Calculated properties

Task: estimate the r²SCAN+rVV10 shifted to the HSE06 gap result for KAmAsS$_{4}$ [#11].
Answer: calculated energy difference ΔE (absorption onset minus band gap) 0.05 eV, direct absorption edge (α = 10 μm⁻¹) 1.16 eV, linear absorption coefficient (direct transitions, 589 nm) 0.19 per μm and photovoltaic efficiency limit of a 0.5 μm film from direct optical transitions 24.6 %

Q: What does r²SCAN shifted to the HSE06 gap give for AgTe$_{2}$F$_{11}$ [#46]?
A: The calculated energy difference ΔE (absorption onset minus band gap) is 0.28 eV, the direct absorption edge (α = 10 μm⁻¹) is 5.63 eV, the linear absorption coefficient (direct transitions, 589 nm) is 0.00 per μm and the photovoltaic efficiency limit of a 0.5 μm film from direct optical transitions is 3.4 %.

Q: What does r²SCAN+U shifted to the HSE06 gap give for Li$_{6}$Fe$_{5}$O$_{12}$ [#5]?
A: The calculated energy difference ΔE (absorption onset minus band gap) is 0.14 eV, the direct absorption edge (α = 10 μm⁻¹) is 1.71 eV, the linear absorption coefficient (direct transitions, 589 nm) is 31 per μm and the photovoltaic efficiency limit of a 0.5 μm film from direct optical transitions is 27.8 %.

Q: What does r²SCAN+U shifted to the HSE06 gap give for FeGaIrO$_{6}$ [#163]?
A: The calculated energy difference ΔE (absorption onset minus band gap) is 0.01 eV, the direct absorption edge (α = 10 μm⁻¹) is 1.58 eV, the linear absorption coefficient (direct transitions, 589 nm) is 43 per μm and the photovoltaic efficiency limit of a 0.5 μm film from direct optical transitions is 32.5 %.

Task: estimate the r²SCAN+U shifted to the HSE06 gap result for BiCrO4 [Cmmm].
Answer: calculated energy difference ΔE (absorption onset minus band gap) 1.26 eV, direct absorption edge (α = 10 μm⁻¹) 2.83 eV, linear absorption coefficient (direct transitions, 589 nm) 0.32 per μm and photovoltaic efficiency limit of a 0.5 μm film from direct optical transitions 8.3 %

Q: What does r²SCAN shifted to the HSE06 gap give for SrAuF$_{6}$ [#2]?
A: The calculated energy difference ΔE (absorption onset minus band gap) is 0.03 eV, the direct absorption edge (α = 10 μm⁻¹) is 2.61 eV, the linear absorption coefficient (direct transitions, 589 nm) is 0.00 per μm and the photovoltaic efficiency limit of a 0.5 μm film from direct optical transitions is 6.8 %.

Q: What does r²SCAN shifted to the HSE06 gap give for Ag$_{2}$ScInO$_{4}$ [#164]?
A: The calculated energy difference ΔE (absorption onset minus band gap) is 1.75 eV, the direct absorption edge (α = 10 μm⁻¹) is 4.51 eV, the linear absorption coefficient (direct transitions, 589 nm) is 0.00 per μm and the photovoltaic efficiency limit of a 0.5 μm film from direct optical transitions is 0.5 %.

Task: estimate the r²SCAN shifted to the HSE06 gap result for Sr$_{2}$MgRhO$_{6}$ [#87].
Answer: calculated energy difference ΔE (absorption onset minus band gap) 0.33 eV, direct absorption edge (α = 10 μm⁻¹) 1.64 eV, linear absorption coefficient (direct transitions, 589 nm) 58 per μm and photovoltaic efficiency limit of a 0.5 μm film from direct optical transitions 24.5 %

Q: What does r²SCAN+rVV10 shifted to the HSE06 gap give for NiAl$_{2}$S$_{4}$ [#166]?
A: The calculated energy difference ΔE (absorption onset minus band gap) is 0.34 eV, the direct absorption edge (α = 10 μm⁻¹) is 2.84 eV, the linear absorption coefficient (direct transitions, 589 nm) is 0.00 per μm and the photovoltaic efficiency limit of a 0.5 μm film from direct optical transitions is 12.2 %.

Task: estimate the r²SCAN shifted to the HSE06 gap result for Cs4P2Se6·4H2O [Pnnm].
Answer: calculated energy difference ΔE (absorption onset minus band gap) 0.56 eV, direct absorption edge (α = 10 μm⁻¹) 3.76 eV, linear absorption coefficient (direct transitions, 589 nm) 0.00 per μm and photovoltaic efficiency limit of a 0.5 μm film from direct optical transitions 3.2 %

Q: What does r²SCAN+rVV10 shifted to the HSE06 gap give for Rb$_{2}$PaU$_{2}$Se$_{6}$ [#12]?
A: The calculated energy difference ΔE (absorption onset minus band gap) is 0.00 eV, the direct absorption edge (α = 10 μm⁻¹) is 1.13 eV, the linear absorption coefficient (direct transitions, 589 nm) is 7.8 per μm and the photovoltaic efficiency limit of a 0.5 μm film from direct optical transitions is 31.0 %.

Q: What does r²SCAN+rVV10 shifted to the HSE06 gap give for ScPSe$_{2}$S$_{2}$ [#2]?
A: The calculated energy difference ΔE (absorption onset minus band gap) is 0.17 eV, the direct absorption edge (α = 10 μm⁻¹) is 3.09 eV, the linear absorption coefficient (direct transitions, 589 nm) is 0.00 per μm and the photovoltaic efficiency limit of a 0.5 μm film from direct optical transitions is 15.1 %.

Task: estimate the r²SCAN+rVV10 shifted to the HSE06 gap result for PuICl$_{2}$ [#63].
Answer: calculated energy difference ΔE (absorption onset minus band gap) 0.00 eV, direct absorption edge (α = 10 μm⁻¹) 2.77 eV, linear absorption coefficient (direct transitions, 589 nm) 0.00 per μm and photovoltaic efficiency limit of a 0.5 μm film from direct optical transitions 13.7 %

Task: estimate the r²SCAN shifted to the HSE06 gap result for RbLiOsO$_{4}$ [#82].
Answer: calculated energy difference ΔE (absorption onset minus band gap) 0.12 eV, direct absorption edge (α = 10 μm⁻¹) 2.59 eV, linear absorption coefficient (direct transitions, 589 nm) 0.00 per μm and photovoltaic efficiency limit of a 0.5 μm film from direct optical transitions 6.8 %

Q: What does r²SCAN+rVV10 shifted to the HSE06 gap give for CsLiPu$_{2}$Se$_{4}$ [#63]?
A: The calculated energy difference ΔE (absorption onset minus band gap) is 0.00 eV, the direct absorption edge (α = 10 μm⁻¹) is 1.91 eV, the linear absorption coefficient (direct transitions, 589 nm) is 6.1 per μm and the photovoltaic efficiency limit of a 0.5 μm film from direct optical transitions is 26.6 %.

Task: estimate the r²SCAN shifted to the HSE06 gap result for beta-WSi$_{2}$.
Answer: calculated energy difference ΔE (absorption onset minus band gap) 0.79 eV, direct absorption edge (α = 10 μm⁻¹) 1.51 eV, linear absorption coefficient (direct transitions, 589 nm) 33 per μm and photovoltaic efficiency limit of a 0.5 μm film from direct optical transitions 6.2 %